Relaxed structures from a DFT study of W substituting for Al at the Σ7 (321)[-111] symmetric tilt grain boundary in CsCl-type NiAl

They can include metastable forms and reference structures, such as a clean host or a free molecule. Learned potentials proposed many of the starting structures, and made any amorphous part.

A periodic cell (Al101Ni102W), relaxed in r2SCAN with the first 30 atoms held:
204
Lattice="8.267 -6.1864 0 6.6136 6.1864 0 0 0 26.4882" pbc="T T T"
Ni 4.889 -1.065 0.619
Ni 9.85 -1.065 0.619
Al 2.415 -1.02 0.623
Al 7.375 -1.02 0.623
Al 12.336 -1.02 0.623
Ni 6.543 5.121 0.619
Al 7.396 -4.945 1.087
Al 4.09 1.241 1.087
Al 9.05 1.241 1.087
Ni 1.607 1.285 1.193
Ni 6.567 1.285 1.193
Ni 11.527 1.285 1.193
Al 2.444 1.019 24.663
Al 7.404 1.019 24.663
Al 12.364 1.019 24.663
Ni 3.351 -1.249 24.97
Al 5.839 -1.201 24.968
Ni 8.311 -1.249 24.97
Al 10.8 -1.201 24.968
Ni 13.272 -1.249 24.97
Al 7.493 4.985 24.968
Ni 8.145 -5.233 25.117
Ni 4.839 0.953 25.117
Ni 9.799 0.953 25.117
Ni 6.596 -3.211 26.038
Al 9.125 -3.242 26.006
Al 5.818 2.944 26.006
Al 10.779 2.944 26.006
Ni 3.29 2.975 26.038
Ni 8.25 2.975 26.038
Ni 6.43 -2.781 2.069
Ni 11.393 -2.778 2.076
Al 3.993 -2.742 2.137
Al 8.956 -2.742 2.14
Al 5.648 3.445 2.141
Ni 8.085 3.405 2.071
Al 0.762 -0.5 2.797
Ni 3.259 -0.466 2.775
Al 5.724 -0.498 2.796
Ni 8.222 -0.467 2.775
Al 10.685 -0.499 2.799
Ni 13.179 -0.468 2.773
Ni 8.136 -4.509 3.526
Ni 4.831 1.678 3.525
Ni 9.79 1.678 3.527
Al 2.362 1.676 3.557
Al 7.322 1.676 3.557
Al 12.282 1.676 3.556
Al 7.338 -2.28 4.316
Al 12.302 -2.279 4.33
Al 8.991 3.904 4.319
Ni 4.868 -2.283 4.361
Ni 9.837 -2.288 4.369
Ni 6.528 3.897 4.367
Ni 1.56 -0.077 5.073
Al 4.041 -0.073 5.091
Ni 6.523 -0.076 5.073
Al 9.004 -0.074 5.092
Ni 11.484 -0.073 5.074
Al 13.96 -0.078 5.091
Ni 6.519 -4.053 5.846
Al 8.992 -4.065 5.859
Ni 3.202 2.136 5.854
Al 5.683 2.125 5.86
Ni 8.169 2.134 5.857
Al 10.648 2.122 5.857
Ni 3.237 -1.862 6.616
Ni 8.198 -1.858 6.607
Al 5.71 -1.842 6.633
Ni 4.899 4.335 6.641
Al 7.363 4.343 6.636
Al 10.678 -1.83 6.653
Al 2.36 0.368 7.343
Al 7.315 0.37 7.342
Al 12.277 0.369 7.349
Ni 8.142 -5.844 7.393
Ni 4.823 0.357 7.391
Ni 9.775 0.367 7.398
Al 7.34 -3.617 8.136
Al 4.033 2.575 8.136
Ni 4.865 -3.576 8.188
Ni 9.82 -3.572 8.184
Ni 6.521 2.614 8.195
Al 9.001 2.578 8.151
Ni 6.603 -1.407 8.905
Ni 8.255 4.777 8.899
Al 4.076 -1.378 8.963
Al 9.042 -1.375 8.952
Ni 11.602 -1.405 8.962
Al 5.733 4.818 9.019
Al 8.96 -5.435 9.624
Al 5.646 0.733 9.625
Al 10.609 0.736 9.635
Ni 3.114 0.81 9.592
Ni 8.069 0.812 9.586
Ni 13.013 0.812 9.601
Ni 8.21 -3.145 10.388
Ni 4.865 3.002 10.406
Ni 9.858 3.063 10.422
Al 5.721 -3.032 10.474
Al 10.68 -3.014 10.493
Al 7.364 3.165 10.502
Al 2.471 -0.996 11.398
Al 7.471 -1.009 11.391
W 12.501 -0.977 11.574
Al 7.4 -4.932 11.71
Al 4.063 1.19 11.73
Ni 6.561 1.243 11.714
Al 9.019 1.225 11.715
Ni 1.601 1.274 11.723
Ni 11.501 1.277 11.721
Ni 5.074 -0.944 11.884
Ni 10.074 -0.911 11.965
Ni 6.708 5.293 12.118
Ni 11.555 -2.981 12.791
Al 4.077 -2.913 12.771
Ni 6.609 -2.948 12.789
Al 9.031 -2.924 12.761
Al 5.747 3.191 12.762
Ni 8.27 3.23 12.81
Al 12.469 0.99 13.843
Ni 8.339 -5.104 13.874
Al 2.531 0.993 13.866
Ni 5.028 1.031 13.87
Al 7.5 1.017 13.863
Ni 9.984 1.064 13.86
Ni 13.286 -1.303 14.342
Al 5.834 -1.251 14.351
Al 10.808 -1.238 14.353
Al 7.503 4.929 14.416
Ni 3.362 -1.288 14.476
Ni 8.318 -1.276 14.461
Ni 6.791 -3.427 15.308
Ni 3.485 2.762 15.314
Ni 8.448 2.768 15.33
Al 9.234 -3.443 15.383
Al 5.92 2.726 15.388
Al 10.885 2.737 15.382
Ni 1.7 0.469 16.039
Ni 6.669 0.464 16.025
Al 9.16 0.503 16.047
Ni 11.624 0.488 16.024
Al 14.112 0.495 16.04
Al 4.197 0.496 16.054
Al 2.588 -1.678 16.819
Ni 5.086 -1.683 16.782
Al 7.552 -1.685 16.802
Ni 10.051 -1.673 16.764
Al 12.511 -1.673 16.778
Ni 6.721 4.509 16.772
Al 5.886 -3.899 17.57
Ni 8.352 -3.901 17.607
Al 2.579 2.287 17.567
Ni 5.041 2.296 17.611
Al 7.534 2.285 17.574
Ni 10 2.297 17.619
Al 0.907 0.072 18.343
Ni 3.388 0.08 18.328
Al 5.872 0.08 18.34
Ni 8.349 0.076 18.318
Al 10.83 0.079 18.336
Ni 13.304 0.077 18.311
Al 4.226 -2.115 19.114
Ni 6.702 -2.128 19.105
Al 9.186 -2.117 19.102
Ni 11.661 -2.126 19.095
Al 5.877 4.071 19.107
Ni 8.359 4.053 19.118
Al 7.508 -4.342 19.88
Ni 9.978 -4.321 19.857
Al 9.161 1.844 19.887
Al 4.201 1.851 19.884
Ni 6.673 1.866 19.865
Ni 11.633 1.864 19.856
Al 2.592 -0.356 20.598
Al 7.552 -0.357 20.594
Al 12.513 -0.358 20.591
Ni 5.084 -0.343 20.646
Ni 10.046 -0.349 20.644
Ni 6.742 5.837 20.65
Al 5.871 -2.564 21.392
Ni 8.352 -2.602 21.435
Al 10.832 -2.564 21.389
Ni 5.046 3.587 21.439
Al 7.524 3.622 21.398
Ni 10.006 3.584 21.441
Ni 6.614 -4.763 22.155
Al 9.135 -4.795 22.215
Ni 3.309 1.424 22.161
Al 5.829 1.391 22.219
Ni 8.268 1.422 22.162
Al 10.789 1.39 22.216
Ni 1.839 -0.784 22.846
Ni 6.799 -0.787 22.843
Ni 11.759 -0.786 22.843
Al 4.261 -0.731 22.878
Al 9.221 -0.733 22.877
Al 5.913 5.458 22.879
Al 7.482 -3.131 23.729
Ni 4.997 -3.03 23.657
Ni 9.958 -3.031 23.657
Al 4.175 3.058 23.731
Al 9.135 3.056 23.732
Ni 6.65 3.157 23.66

A periodic cell (Al101Ni102W), relaxed in r2SCAN with the first 30 atoms held:
204
Lattice="8.267 -6.1864 0 6.6136 6.1864 0 0 0 26.4882" pbc="T T T"
Ni 4.889 -1.065 0.619
Ni 9.85 -1.065 0.619
Al 2.415 -1.02 0.623
Al 7.375 -1.02 0.623
Al 12.336 -1.02 0.623
Ni 6.543 5.121 0.619
Al 7.396 -4.945 1.087
Al 4.09 1.241 1.087
Al 9.05 1.241 1.087
Ni 1.607 1.285 1.193
Ni 6.567 1.285 1.193
Ni 11.527 1.285 1.193
Al 2.444 1.019 24.663
Al 7.404 1.019 24.663
Al 12.364 1.019 24.663
Ni 3.351 -1.249 24.97
Al 5.839 -1.201 24.968
Ni 8.311 -1.249 24.97
Al 10.8 -1.201 24.968
Ni 13.272 -1.249 24.97
Al 7.493 4.985 24.968
Ni 8.145 -5.233 25.117
Ni 4.839 0.953 25.117
Ni 9.799 0.953 25.117
Ni 6.596 -3.211 26.038
Al 9.125 -3.242 26.006
Al 5.818 2.944 26.006
Al 10.779 2.944 26.006
Ni 3.29 2.975 26.038
Ni 8.25 2.975 26.038
Ni 6.429 -2.784 2.068
Ni 11.387 -2.783 2.067
Al 3.991 -2.746 2.134
Al 8.953 -2.744 2.137
Al 5.642 3.44 2.132
Ni 8.079 3.402 2.063
Al 0.765 -0.503 2.792
Ni 3.261 -0.469 2.772
Al 5.724 -0.503 2.795
Ni 8.22 -0.47 2.772
Al 10.685 -0.505 2.796
Ni 13.183 -0.472 2.772
Ni 8.139 -4.515 3.522
Ni 4.834 1.673 3.527
Al 7.324 1.67 3.55
Ni 9.793 1.671 3.525
Al 2.366 1.672 3.554
Al 12.285 1.67 3.554
Al 7.336 -2.289 4.314
Al 12.296 -2.289 4.312
Ni 6.528 3.888 4.344
Al 8.99 3.897 4.309
Ni 4.867 -2.294 4.357
Ni 9.832 -2.298 4.361
Ni 1.566 -0.085 5.061
Al 4.043 -0.081 5.087
Ni 6.526 -0.08 5.069
Al 9.002 -0.086 5.082
Ni 11.487 -0.086 5.072
Al 13.963 -0.083 5.085
Al 8.99 -4.079 5.844
Ni 8.169 2.123 5.847
Ni 6.514 -4.062 5.857
Ni 3.213 2.128 5.859
Al 5.687 2.117 5.856
Al 10.647 2.111 5.85
Ni 3.232 -1.876 6.601
Ni 8.199 -1.872 6.603
Al 5.708 -1.848 6.619
Al 10.671 -1.848 6.64
Ni 4.88 4.325 6.592
Al 7.357 4.333 6.617
Al 2.362 0.349 7.334
Al 7.324 0.358 7.346
Al 12.277 0.351 7.343
Ni 8.133 -5.846 7.393
Ni 4.832 0.348 7.392
Ni 9.783 0.348 7.376
Al 7.346 -3.629 8.142
Al 4.042 2.568 8.143
Al 8.993 2.554 8.14
Ni 4.87 -3.585 8.178
Ni 9.815 -3.61 8.15
Ni 6.525 2.605 8.181
Al 4.073 -1.399 8.947
Ni 6.594 -1.433 8.874
Al 9.045 -1.398 8.947
Al 5.717 4.79 8.936
Ni 8.25 4.752 8.879
Ni 11.549 -1.411 8.958
Al 8.953 -5.467 9.634
Al 5.651 0.727 9.621
Ni 3.114 0.763 9.585
Ni 8.086 0.759 9.613
Al 10.602 0.765 9.598
Ni 13.027 0.794 9.589
Ni 8.211 -3.132 10.407
Al 10.69 -3.137 10.404
Ni 4.913 3.025 10.425
Ni 9.851 3.033 10.405
Al 5.712 -3.042 10.485
Al 7.367 3.167 10.491
Al 2.494 -0.999 11.404
Al 7.403 -1.009 11.355
Ni 9.978 -0.987 11.399
Al 12.452 -1.011 11.426
Al 7.37 -4.962 11.716
Al 4.051 1.208 11.727
Al 9.03 1.2 11.743
Ni 11.5 1.236 11.711
Ni 1.572 1.272 11.733
Ni 6.554 1.266 11.718
Ni 5.056 -0.929 11.994
Ni 6.734 5.27 12.05
Al 9.034 -2.86 12.736
Ni 11.503 -2.926 12.708
Al 4.073 -2.946 12.766
Ni 6.62 -2.948 12.789
Ni 8.239 3.236 12.788
W 5.707 3.232 12.89
Ni 8.318 -5.096 13.871
Al 2.522 1.035 13.863
Ni 4.995 0.988 13.889
Al 7.471 1.049 13.892
Ni 9.975 1.083 13.883
Al 12.44 1.085 13.868
Al 10.758 -1.21 14.298
Al 5.839 -1.266 14.383
Ni 13.226 -1.193 14.44
Al 7.476 4.957 14.409
Ni 3.375 -1.247 14.455
Ni 8.304 -1.247 14.505
Ni 3.518 2.823 15.242
Ni 6.799 -3.392 15.335
Ni 8.443 2.827 15.297
Al 9.24 -3.414 15.368
Al 5.937 2.744 15.441
Al 10.875 2.769 15.404
Ni 1.693 0.492 16.032
Ni 11.618 0.486 16.02
Al 4.186 0.528 16.072
Ni 6.66 0.452 16.065
Al 9.146 0.534 16.058
Al 14.114 0.529 16.062
Al 2.592 -1.658 16.82
Ni 5.087 -1.66 16.807
Al 7.558 -1.67 16.836
Ni 10.048 -1.653 16.768
Al 12.508 -1.662 16.805
Ni 6.742 4.535 16.842
Al 2.589 2.314 17.548
Al 5.889 -3.889 17.579
Ni 8.363 -3.88 17.609
Ni 5.054 2.314 17.628
Al 7.547 2.303 17.582
Ni 10.014 2.302 17.625
Ni 3.389 0.105 18.331
Ni 8.36 0.093 18.338
Al 10.839 0.092 18.342
Ni 13.319 0.082 18.327
Al 0.92 0.1 18.355
Al 5.874 0.098 18.363
Al 4.228 -2.102 19.12
Ni 6.703 -2.114 19.12
Al 9.191 -2.104 19.11
Ni 11.663 -2.117 19.105
Al 5.882 4.081 19.132
Ni 8.367 4.073 19.136
Al 7.514 -4.326 19.884
Ni 9.988 -4.302 19.856
Al 4.207 1.864 19.892
Ni 6.68 1.88 19.878
Al 9.167 1.86 19.893
Ni 11.642 1.875 19.867
Al 2.595 -0.338 20.604
Al 7.553 -0.346 20.605
Ni 10.044 -0.336 20.645
Al 12.513 -0.348 20.598
Ni 5.086 -0.334 20.659
Ni 6.74 5.854 20.658
Al 5.871 -2.553 21.401
Ni 8.353 -2.59 21.44
Al 10.832 -2.551 21.397
Al 7.524 3.636 21.41
Ni 10.001 3.601 21.441
Ni 5.046 3.596 21.455
Ni 6.614 -4.754 22.153
Al 9.137 -4.782 22.216
Ni 3.311 1.436 22.163
Al 5.829 1.399 22.224
Ni 8.266 1.434 22.16
Al 10.788 1.4 22.217
Ni 11.758 -0.776 22.846
Ni 1.839 -0.769 22.851
Ni 6.8 -0.778 22.851
Al 4.261 -0.72 22.885
Al 9.221 -0.72 22.881
Al 5.913 5.47 22.886
Al 7.48 -3.128 23.731
Ni 4.995 -3.027 23.659
Ni 9.956 -3.025 23.66
Al 4.173 3.061 23.736
Al 9.134 3.059 23.733
Ni 6.649 3.159 23.666

A periodic cell (Al101Ni102W), relaxed in r2SCAN with the first 30 atoms held:
204
Lattice="8.267 -6.1864 0 6.6136 6.1864 0 0 0 26.4882" pbc="T T T"
Ni 4.889 -1.065 0.619
Ni 9.85 -1.065 0.619
Al 2.415 -1.02 0.623
Al 7.375 -1.02 0.623
Al 12.336 -1.02 0.623
Ni 6.543 5.121 0.619
Al 7.396 -4.945 1.087
Al 4.09 1.241 1.087
Al 9.05 1.241 1.087
Ni 1.607 1.285 1.193
Ni 6.567 1.285 1.193
Ni 11.527 1.285 1.193
Al 2.444 1.019 24.663
Al 7.404 1.019 24.663
Al 12.364 1.019 24.663
Ni 3.351 -1.249 24.97
Al 5.839 -1.201 24.968
Ni 8.311 -1.249 24.97
Al 10.8 -1.201 24.968
Ni 13.272 -1.249 24.97
Al 7.493 4.985 24.968
Ni 8.145 -5.233 25.117
Ni 4.839 0.953 25.117
Ni 9.799 0.953 25.117
Ni 6.596 -3.211 26.038
Al 9.125 -3.242 26.006
Al 5.818 2.944 26.006
Al 10.779 2.944 26.006
Ni 3.29 2.975 26.038
Ni 8.25 2.975 26.038
Al 3.999 -2.759 2.137
Ni 6.435 -2.793 2.07
Al 8.96 -2.759 2.139
Ni 11.396 -2.792 2.073
Al 5.654 3.428 2.139
Ni 8.089 3.391 2.069
Al 0.771 -0.526 2.798
Ni 3.265 -0.493 2.777
Al 5.732 -0.524 2.799
Ni 8.226 -0.493 2.778
Al 10.692 -0.524 2.799
Ni 13.185 -0.494 2.776
Ni 8.149 -4.542 3.525
Ni 4.844 1.646 3.527
Ni 9.805 1.645 3.526
Al 2.376 1.643 3.553
Al 7.337 1.643 3.556
Al 12.297 1.643 3.554
Al 7.354 -2.326 4.322
Al 12.315 -2.325 4.325
Al 9.007 3.859 4.322
Ni 4.893 -2.336 4.357
Ni 9.854 -2.333 4.36
Ni 6.546 3.85 4.36
Ni 1.587 -0.132 5.074
Al 4.061 -0.127 5.086
Ni 6.548 -0.131 5.079
Al 9.02 -0.126 5.088
Ni 11.506 -0.127 5.076
Al 13.979 -0.129 5.086
Al 9.01 -4.123 5.843
Ni 6.537 -4.114 5.858
Ni 3.229 2.075 5.857
Al 5.705 2.066 5.854
Ni 8.189 2.075 5.865
Al 10.666 2.067 5.851
Ni 3.252 -1.919 6.615
Al 5.73 -1.908 6.638
Ni 8.215 -1.921 6.616
Al 10.693 -1.902 6.642
Ni 4.904 4.271 6.625
Al 7.383 4.279 6.639
Ni 8.16 -5.898 7.368
Al 2.388 0.284 7.356
Ni 4.852 0.285 7.377
Al 7.348 0.286 7.365
Ni 9.813 0.297 7.375
Al 12.308 0.289 7.368
Ni 9.839 -3.679 8.14
Al 7.362 -3.702 8.154
Al 4.063 2.489 8.15
Ni 6.544 2.518 8.167
Al 9.025 2.492 8.156
Ni 11.498 2.515 8.16
Ni 6.597 -1.509 8.946
Al 9.069 -1.478 8.94
Ni 8.254 4.684 8.945
Al 4.106 -1.489 8.956
Ni 11.566 -1.499 8.954
Al 5.762 4.711 8.954
Al 8.982 -5.498 9.604
Ni 3.157 0.654 9.629
Al 5.681 0.688 9.607
Ni 8.122 0.671 9.643
Al 10.643 0.69 9.619
Ni 13.078 0.659 9.659
Al 10.742 -3.257 10.413
Ni 8.257 -3.22 10.424
Ni 4.964 2.968 10.431
Al 7.438 2.952 10.447
Al 5.765 -3.257 10.457
Ni 9.909 2.947 10.451
Ni 5.031 -1.076 11.337
Ni 10.01 -1.115 11.299
Al 2.492 -1.082 11.392
Al 7.454 -1.09 11.381
Al 12.42 -1.078 11.445
Ni 6.677 5.111 11.354
Ni 1.572 1.152 11.746
Al 7.396 -5.05 11.779
Al 4.092 1.111 11.765
Al 9.046 1.071 11.804
Ni 11.452 1.111 11.814
Ni 6.542 1.152 11.761
Ni 11.595 -2.971 12.747
Al 4.145 -2.879 12.734
Al 9.096 -2.896 12.723
Al 5.795 3.266 12.729
Ni 6.64 -2.958 12.78
Ni 8.305 3.222 12.771
Ni 8.32 -5.018 13.913
Al 2.519 1.114 13.895
Al 7.466 1.125 13.918
Al 12.449 1.134 13.92
Ni 5.003 1.181 13.916
Ni 9.932 1.306 13.944
W 10.704 -1.041 14.09
Al 7.451 5.038 14.238
Al 5.79 -1.138 14.253
Ni 13.222 -1.201 14.373
Ni 3.32 -1.197 14.454
Ni 8.257 -1.21 14.457
Ni 3.437 2.973 15.239
Ni 6.744 -3.303 15.339
Al 9.211 -3.308 15.346
Ni 8.394 2.92 15.336
Al 5.885 2.865 15.388
Al 10.86 2.901 15.416
Ni 1.632 0.559 16.028
Al 4.135 0.617 16.047
Al 14.067 0.592 16.05
Ni 6.595 0.572 16.051
Al 9.1 0.606 16.054
Ni 11.552 0.611 16.053
Ni 10.063 -1.536 16.667
Al 2.555 -1.566 16.82
Al 7.527 -1.577 16.811
Al 12.478 -1.556 16.764
Ni 5.057 -1.545 16.788
Ni 6.713 4.609 16.773
Al 10.809 -3.786 17.531
Al 5.851 -3.802 17.579
Ni 8.32 -3.81 17.588
Ni 5.003 2.398 17.612
Al 7.498 2.38 17.57
Ni 9.963 2.396 17.63
Al 0.881 0.164 18.342
Ni 3.353 0.183 18.314
Ni 8.308 0.173 18.328
Al 10.795 0.161 18.34
Ni 13.281 0.154 18.319
Al 5.836 0.177 18.355
Al 4.203 -2.027 19.113
Ni 6.681 -2.046 19.105
Al 9.172 -2.033 19.075
Ni 11.65 -2.05 19.088
Al 5.857 4.149 19.101
Ni 8.336 4.133 19.114
Ni 9.961 -4.243 19.837
Al 7.49 -4.267 19.87
Al 4.179 1.922 19.882
Ni 6.651 1.943 19.865
Al 9.14 1.918 19.891
Ni 11.611 1.941 19.86
Al 2.569 -0.288 20.593
Al 7.531 -0.294 20.598
Ni 10.018 -0.291 20.645
Al 12.487 -0.295 20.594
Ni 6.71 5.898 20.642
Ni 5.062 -0.284 20.657
Al 5.859 -2.505 21.396
Ni 8.344 -2.545 21.427
Al 10.819 -2.508 21.384
Ni 5.036 3.641 21.437
Ni 9.993 3.646 21.443
Al 7.511 3.682 21.401
Ni 6.604 -4.713 22.143
Al 9.126 -4.749 22.196
Al 5.818 1.436 22.212
Al 10.778 1.434 22.206
Ni 3.296 1.471 22.153
Ni 8.254 1.471 22.156
Ni 1.83 -0.738 22.849
Ni 11.751 -0.746 22.848
Al 4.254 -0.684 22.89
Ni 6.793 -0.744 22.852
Al 9.214 -0.688 22.885
Al 5.906 5.506 22.888
Al 7.477 -3.112 23.727
Ni 4.993 -3.013 23.656
Ni 9.953 -3.013 23.651
Al 4.169 3.077 23.729
Al 9.129 3.074 23.732
Ni 6.645 3.175 23.657

A periodic cell (Al101Ni102W), relaxed in r2SCAN with the first 30 atoms held:
204
Lattice="8.267 -6.1864 0 6.6136 6.1864 0 0 0 26.4882" pbc="T T T"
Ni 4.889 -1.065 0.619
Ni 9.85 -1.065 0.619
Al 2.415 -1.02 0.623
Al 7.375 -1.02 0.623
Al 12.336 -1.02 0.623
Ni 6.543 5.121 0.619
Al 7.396 -4.945 1.087
Al 4.09 1.241 1.087
Al 9.05 1.241 1.087
Ni 1.607 1.285 1.193
Ni 6.567 1.285 1.193
Ni 11.527 1.285 1.193
Al 2.444 1.019 24.663
Al 7.404 1.019 24.663
Al 12.364 1.019 24.663
Ni 3.351 -1.249 24.97
Al 5.839 -1.201 24.968
Ni 8.311 -1.249 24.97
Al 10.8 -1.201 24.968
Ni 13.272 -1.249 24.97
Al 7.493 4.985 24.968
Ni 8.145 -5.233 25.117
Ni 4.839 0.953 25.117
Ni 9.799 0.953 25.117
Ni 6.596 -3.211 26.038
Al 9.125 -3.242 26.006
Al 5.818 2.944 26.006
Al 10.779 2.944 26.006
Ni 3.29 2.975 26.038
Ni 8.25 2.975 26.038
Ni 6.43 -2.781 2.069
Ni 11.388 -2.779 2.068
Al 3.994 -2.744 2.135
Al 8.952 -2.743 2.133
Al 5.646 3.443 2.135
Ni 8.084 3.406 2.07
Al 0.766 -0.5 2.795
Ni 3.261 -0.468 2.772
Al 5.725 -0.501 2.795
Ni 8.221 -0.466 2.772
Al 10.686 -0.5 2.794
Ni 13.184 -0.466 2.771
Ni 8.141 -4.511 3.526
Ni 4.835 1.674 3.526
Ni 9.793 1.676 3.529
Al 2.368 1.675 3.55
Al 7.325 1.674 3.552
Al 12.286 1.674 3.55
Al 7.34 -2.283 4.313
Ni 9.835 -2.29 4.349
Al 12.303 -2.284 4.315
Al 8.995 3.904 4.315
Ni 4.874 -2.293 4.357
Ni 6.531 3.893 4.356
Ni 1.572 -0.078 5.068
Al 4.049 -0.078 5.087
Ni 6.532 -0.078 5.07
Al 9.006 -0.079 5.086
Ni 11.486 -0.074 5.067
Al 13.967 -0.078 5.085
Ni 6.516 -4.054 5.848
Al 8.996 -4.069 5.847
Ni 3.219 2.127 5.843
Ni 8.173 2.13 5.849
Al 5.69 2.122 5.857
Al 10.649 2.121 5.854
Ni 3.244 -1.862 6.605
Ni 8.2 -1.862 6.6
Al 5.712 -1.84 6.628
Al 10.676 -1.841 6.626
Ni 4.898 4.33 6.606
Al 7.368 4.342 6.626
Al 2.365 0.361 7.346
Al 7.323 0.361 7.343
Al 12.284 0.369 7.338
Ni 8.134 -5.84 7.387
Ni 4.836 0.352 7.395
Ni 9.783 0.365 7.386
Al 7.345 -3.617 8.132
Al 4.045 2.572 8.135
Al 9.003 2.573 8.138
Ni 4.862 -3.57 8.183
Ni 9.825 -3.585 8.167
Ni 6.533 2.603 8.181
Ni 6.586 -1.413 8.902
Ni 11.583 -1.413 8.916
Ni 8.264 4.765 8.9
Al 4.075 -1.375 8.974
Al 9.029 -1.378 8.952
Al 5.75 4.801 8.955
Al 8.96 -5.444 9.628
Al 5.656 0.739 9.631
Al 10.618 0.735 9.626
Ni 3.1 0.831 9.604
Ni 8.079 0.808 9.589
Ni 13.042 0.807 9.588
Ni 8.203 -3.168 10.403
Ni 4.911 3.036 10.411
Ni 9.863 3.027 10.411
Al 5.716 -3.052 10.482
W 10.676 -3.026 10.511
Al 7.386 3.148 10.495
Al 2.49 -1.015 11.403
Al 7.467 -1.019 11.406
Al 12.461 -0.996 11.434
Al 7.37 -4.985 11.729
Al 4.081 1.209 11.736
Ni 6.576 1.246 11.727
Al 9.038 1.187 11.727
Ni 11.512 1.254 11.731
Ni 1.585 1.246 11.754
Ni 5.065 -0.95 11.892
Ni 10.078 -0.967 11.988
Ni 6.728 5.246 12.001
Ni 6.586 -2.969 12.795
Ni 11.568 -2.963 12.838
Al 4.075 -2.942 12.766
Al 9.007 -2.943 12.797
Al 5.747 3.226 12.777
Ni 8.271 3.208 12.806
Ni 8.333 -5.127 13.884
Al 2.546 1.015 13.891
Al 7.508 1.013 13.871
Al 12.46 1.001 13.87
Ni 5.033 1.052 13.877
Ni 9.99 1.054 13.875
Al 5.83 -1.247 14.346
Al 10.792 -1.249 14.4
Al 7.489 4.934 14.372
Ni 3.354 -1.287 14.457
Ni 8.313 -1.285 14.472
Ni 13.279 -1.296 14.463
Ni 6.803 -3.416 15.317
Ni 8.461 2.771 15.325
Al 9.241 -3.448 15.406
Al 5.932 2.732 15.399
Al 10.894 2.739 15.386
Ni 3.502 2.767 15.355
Ni 1.706 0.468 16.042
Ni 6.667 0.457 16.026
Ni 11.63 0.473 16.041
Al 4.202 0.492 16.059
Al 9.161 0.499 16.058
Al 14.119 0.496 16.058
Al 2.595 -1.678 16.813
Ni 5.088 -1.686 16.786
Al 7.552 -1.682 16.817
Ni 10.041 -1.678 16.807
Al 12.515 -1.674 16.822
Ni 6.741 4.506 16.787
Al 5.889 -3.899 17.576
Ni 8.352 -3.897 17.623
Al 2.579 2.284 17.588
Ni 5.043 2.289 17.618
Al 7.541 2.283 17.574
Ni 10.009 2.296 17.613
Ni 3.387 0.078 18.331
Al 5.872 0.076 18.344
Ni 8.349 0.078 18.326
Ni 13.309 0.085 18.331
Al 0.91 0.077 18.35
Al 10.832 0.081 18.351
Al 4.225 -2.115 19.116
Ni 6.7 -2.129 19.116
Al 9.183 -2.116 19.123
Ni 11.659 -2.125 19.119
Al 5.877 4.071 19.116
Ni 8.354 4.059 19.111
Al 7.508 -4.339 19.894
Ni 9.979 -4.322 19.87
Al 4.202 1.848 19.891
Al 9.162 1.847 19.888
Ni 6.672 1.866 19.858
Ni 11.633 1.868 19.864
Al 2.592 -0.358 20.601
Al 7.552 -0.355 20.599
Al 12.513 -0.355 20.602
Ni 5.085 -0.346 20.651
Ni 10.047 -0.345 20.655
Ni 6.739 5.84 20.653
Al 5.871 -2.563 21.401
Ni 8.352 -2.602 21.445
Al 10.831 -2.564 21.402
Ni 5.044 3.586 21.442
Al 7.523 3.621 21.397
Ni 10.005 3.584 21.442
Ni 6.615 -4.763 22.168
Al 9.135 -4.796 22.223
Ni 3.308 1.423 22.165
Al 5.829 1.392 22.218
Ni 8.27 1.423 22.165
Al 10.788 1.392 22.222
Ni 1.839 -0.787 22.846
Ni 6.799 -0.783 22.847
Ni 11.759 -0.784 22.848
Al 4.26 -0.731 22.88
Al 9.22 -0.73 22.881
Al 5.914 5.455 22.881
Al 7.481 -3.129 23.734
Ni 4.996 -3.03 23.662
Ni 9.956 -3.031 23.663
Al 4.175 3.057 23.733
Al 9.135 3.057 23.733
Ni 6.65 3.156 23.661
